compound & space group & theory & remark & highest zone-center phonon frequency [cm⁻¹] \\
\hline
Co$_{2}$NiPt$_{3}$ & P3m1 & MACE-MPA-0 (machine-learned potential) & without LO-TO splitting & 253 \\
SnCdZn2O4 & P3m1 & MACE-MPA-0 (machine-learned potential) & without LO-TO splitting & 512 \\
Sc$_{4}$AuAg$_{2}$Cd & R$\bar{3}$m & HSE & without LO-TO splitting & 214 \\
Ba$_{2}$Ag$_{2}$O$_{2}$Se & Immm & GGA-PBEsol & without LO-TO splitting & 305 \\